DFT results

Crystal; Symmetry; Case; Method; Result
SrAg2Al3 intermetallic; No. 191; -; r2SCAN+SOC; density of states within about 0.4 eV of the Fermi level 0.269 states/eV per atom
Ca2Co4B4ON; Cmmm; +1.2% uniaxial strain along [100]; r²SCAN; "density of states within about 0.4 eV of the Fermi level 0.512 states/eV per atom; energy relative to the unstrained cell 1.466 meV/atom; uniaxial stress, positive in tension 3.664 GPa"
cubic Laves phase NbCr2; -; -; r²SCAN; density of states within about 0.4 eV of the Fermi level 1.025 states/eV per atom
BaZn2 intermetallic; No. 191; -; GGA-PBEsol; "density of states within about 0.4 eV of the Fermi level 0.822 states/eV per atom; Drude plasma energy (mean over directions) 4.728 eV; Drude plasma energy (in the basal plane) 4.859 eV; Drude plasma energy (along c) 4.455 eV; resistivity times mean free path, ρλ (mean over directions) 14.19 10⁻¹⁶ Ω m²; resistivity times mean free path, ρλ (in the basal plane) 14.66 10⁻¹⁶ Ω m²"
tungsten tin molybdenum sulfide W2SnMoS8; No. 156; -; rVV10; "density of states within about 0.4 eV of the Fermi level 0.086 states/eV per atom; shear modulus (Hill average) 22.23 GPa; Young's modulus (Hill average) 58.69 GPa; elastic constant C11 188.5 GPa; elastic constant C12 55.66 GPa; elastic constant C13 12.85 GPa"
MoPt4 intermetallic; No. 87; -; LDA; density of states within about 0.4 eV of the Fermi level 0.902 states/eV per atom
Pd4TeSe7; No. 156; -; r²SCAN; "density of states within about 0.4 eV of the Fermi level 0.387 states/eV per atom; highest zone-centre vibration of the computed cell 223.5 cm⁻¹; energy of mixing from PdTe2 and PdSe2 in the P-3m1 structure 3.512 meV/atom"
yttrium silicide YSi; No. 11; -; r²SCAN; "density of states within about 0.4 eV of the Fermi level 0.499 states/eV per atom; highest zone-centre vibration of the computed cell 338.0 cm⁻¹"